At the r²SCAN level, tetragonal Ti₂CaBaO₆ (space group No. 123) (under biaxial strain of +1.5% in the (110) plane) shows an electron band mass of 0.63 m_e. According to GLLB-SC, monoclinic ZrHfBr₄Cl₄ (space group No. 3) (remark: doubtful) has an electron band mass of 1.97 m_e. At the GGA-PBEsol level, GaAl4As5 (space group R3m) shows an electron band mass of 0.09 m_e. At the GGA-PBE level, tetragonal B₂Te₅ (space group No. 87) shows an electron band mass of 0.41 m_e. According to GGA-PBE, CdZn3O4 (space group P-4m2) (remark: doubtful: the gap is so narrow that the bands may be inverted) has an electron band mass of 0.06 m_e. At the mBJ level, rhombohedral AlInN₂ (space group No. 160) shows an electron band mass of 0.22 m_e. At the GLLB-SC level, trigonal Zn₆S₅Se (space group No. 156) shows an electron band mass of 0.19 m_e. At the r2SCAN+D3(BJ) level, a sheet of BiSbSeTe2 (+3% biaxial strain in its plane) shows an electron band mass of 0.10 m_e. According to vdW-DF2, HfZrO4 (space group P-4m2) (+2% uniaxial strain along [110]) has an electron band mass of 0.94 m_e. At the GGA-PBE level, tetragonal Sc₂BiLuO₆ (space group No. 123) shows an electron band mass of 0.30 m_e. According to GGA-PBE, cubic Li₈S₃O (space group No. 221) (under biaxial strain of +0.75% in the (001) plane) has an electron band mass of 0.47 m_e. According to AM05, cubic AuCa₂N (space group No. 225) (at 10 GPa) (remark: doubtful: the gap is so narrow that the bands may be inverted) has an electron band mass of 0.12 m_e. At the GGA-PBE level, monoclinic AlGa₂PAs₂ (space group No. 6) (biaxially strained by +2% in the (001) plane, cell otherwise fixed) shows an electron band mass of 0.07 m_e. According to GLLB-SC, tetragonal ZrHf₃O₈ (space group No. 115) has an electron band mass of 1.21 m_e. At the r²SCAN level, orthorhombic CdSiO₃ (space group No. 44) (same cell size and shape as ZnSiO₃) shows an electron band mass of 0.39 m_e. According to GLLB-SC, monoclinic B₁₂GeC₂ (space group No. 8) (-2.4% axial strain in the [001] direction) has an electron band mass of 0.45 m_e.